Calculated properties

DFT-PBEsol predicts that a sheet of HfSeTe (+2% biaxial strain in its plane) has a mean nearest-neighbour distance of 2.733 Å, a thickness t measured between outermost atomic centres of 3.269 Å, a smallest first-neighbour distance of tellurium of 2.886 Å and a maximum first-shell Te–neighbour separation r_max of 2.886 Å.
DFT-PBEsol gives Fe3Co2Ni7 (space group Amm2, no. 38) (+2% [001] uniaxial strain, lateral dimensions fixed) a mean nearest-neighbour distance of 2.457 Å, a smallest first-neighbour distance of iron of 2.451 Å and a maximum first-shell Fe–neighbour separation r_max of 2.534 Å.
PBE+D3(BJ) gives MoTaS4 (space group P-6m2, no. 187) (lattice parameters set to MoReS4 values) a mean nearest-neighbour distance of 2.413 Å and a Ta-site bond length averaged over the 6 nearest neighbours of 2.432 Å.
DFT-PBE predicts that SiSbAsO7 (space group P6_3, no. 173) (+2.4% biaxial (11-20) strain at constant perpendicular cell length) has a mean nearest-neighbour distance of 1.770 Å, a smallest first-neighbour distance of silicon of 1.784 Å and a maximum first-shell Si–neighbour separation r_max of 1.849 Å.
DFT-r2SCAN predicts that PtAgCuAl (space group Pmmm, no. 47) (+1.6% [010] uniaxial strain, lateral dimensions fixed) has a mean nearest-neighbour distance of 2.661 Å, a smallest first-neighbour distance of platinum of 2.661 Å and a maximum first-shell Pt–neighbour separation r_max of 2.871 Å.
DFT-r2SCAN predicts that La2HfN2Se2 (space group P-6m2, no. 187) (lattice parameters set to La2HfN2S2 values) has a mean nearest-neighbour distance of 2.468 Å and a Se-site bond length averaged over the 4 nearest neighbours of 2.793 Å.
DFT-PBEsol gives PbLi6Sc (space group R-3m, no. 166) (lattice parameters set to NaLi6Sc values) a mean nearest-neighbour distance of 2.925 Å and a Pb-site bond length averaged over the 8 nearest neighbours of 2.979 Å.
DFT-PBE predicts that a sheet of Ta3S5Te (+1% biaxial strain in its plane) has a mean nearest-neighbour distance of 2.482 Å, a thickness t measured between outermost atomic centres of 3.470 Å, a smallest first-neighbour distance of tantalum of 2.378 Å and a maximum first-shell Ta–neighbour separation r_max of 2.597 Å.
DFT-PBEsol gives YPtSb (space group F-43m) (+2% biaxial strain in the (001) plane, other dimensions held) a mean nearest-neighbour distance of 2.865 Å, a smallest first-neighbour distance of antimony of 2.865 Å and a maximum first-shell Sb–neighbour separation r_max of 2.865 Å.
DFT (LDA) gives SnGeSiN4 (space group P2_1/m, no. 11) (-3% biaxial (001) strain at constant perpendicular cell length) a mean nearest-neighbour distance of 1.769 Å, a smallest first-neighbour distance of tin of 1.949 Å and a maximum first-shell Sn–neighbour separation r_max of 1.999 Å.
DFT-PBE gives CdZnSn2O6 (space group R3, no. 146) (shear strain of +1.2% between the [0001] and [11-20] directions) a mean nearest-neighbour distance of 2.086 Å, a smallest first-neighbour distance of cadmium of 2.226 Å and a maximum first-shell Cd–neighbour separation r_max of 2.531 Å.
DFT-PBEsol predicts that TaWCo6 (space group P-6m2, no. 187) (+2.4% [11-20] uniaxial strain, lateral dimensions fixed) has a mean nearest-neighbour distance of 2.476 Å, a smallest first-neighbour distance of cobalt of 2.425 Å and a maximum first-shell Co–neighbour separation r_max of 2.756 Å.
DFT-PBE gives NaCl (space group Fm-3m) (on the lattice of NaBr) a mean nearest-neighbour distance of 3.016 Å and a Cl-site bond length averaged over the 6 nearest neighbours of 3.016 Å.
DFT-PBEsol gives Cs2SnBr3I3 (space group Fmm2, no. 42) (shear strain of +4.5% between the [001] and [010] directions) a mean nearest-neighbour distance of 2.988 Å, a smallest first-neighbour distance of iodine of 2.848 Å and a maximum first-shell I–neighbour separation r_max of 2.857 Å.
DFT-r2SCAN gives Bi2ScIn3N6 (space group C2, no. 5) (lattice parameters set to Y2ScIn3N6 values) a mean nearest-neighbour distance of 2.276 Å and a Bi-site bond length averaged over the 6 nearest neighbours of 2.434 Å.
DFT-PBEsol gives TiCrC2 (space group R-3m, no. 166) (-3.6% [0001] uniaxial strain, lateral dimensions fixed) a mean nearest-neighbour distance of 2.033 Å, a smallest first-neighbour distance of titanium of 2.087 Å and a maximum first-shell Ti–neighbour separation r_max of 2.087 Å.